First-principles data

| Formula | System | Method | Remark | Result |
|---|---|---|---|---|
| clean InN(10-10) | neutral P atom on N's site, 1.61 nm² cell | RPBE//r2SCAN+rVV10 | r2SCAN+rVV10 missed its lab check | ΔE_seg from layer 6 to the surface layer, negative when the atom prefers the surface layer -1.58 eV; total-energy difference E_2nd layer − E_6th layer -0.27 eV; E_seg(6→3), negative = favourable -0.31 eV; E(layer 4) − E(layer 6) -0.03 eV |
| anatase TiO2 with 1 Ce for Ti in 16 formula units | stress-free, space group C2, the ideal anatase cell's axes a ≤ b | r2SCAN+rVV10 | this method missed its lab check; the cell is polar, so this may be a frozen ferroelectric's response | soft-mode fraction of the ionic dielectric constant along c 0.17 |
| CHNH adsorbed on Al/Ni-terminated NiAl(110) precovered with 5.3 Al(CH3) per nm² | 0.94 nm² cell | rev-vdW-DF2 | - | d(N–H) in the adsorbate 1.03 Å |
| amorphous InGaZnO₄ surface model (OH coverage = 6.9 nm⁻²) | band of the symmetric Si-O stretch of O bonded to Ga and Si (mixed with the Ga-O stretch of O bonded to Ga and Si; one mode per cell) at the reacting site after the step O-H* + O-SiH2(NEt2)* → (O)2SiH2* + HNEt2 (earlier: SiH2(NEt2)2 binds at O-H and loses NEt2 as HNEt2), cell area 1.2 nm² | r2SCAN+rVV10 | one small patch, and a learned potential made the glass; the product may have lower forms | bond length averaged over the stretching bonds 1.628 Å; k∥ (Cartesian, interatomic, along the bond) 26.5 eV/Å²; proportion of the band due to the named motion 57 % |